First-principles data

orthorhombic O7Y2Zr2 in No. 40 was studied in HSE06, of the electrons alone, at long wavelengths, where its birefringence magnitude equals 0.046 and its refr. index equals 2.025.
Within r2SCAN, trigonal C2Sn2Zr3 in No. 164 is found to have a volume of 17.9 Å^3/atom.
trigonal O8Pa3Rb in No. 164 was studied in r2SCAN+rVV10, where its calculated VBM–CBM gap equals 2.75 eV.
Within r2SCAN+rVV10, MgZn3O4 in Pmn21 is found to have a ΔEf of -1.98 eV per atom.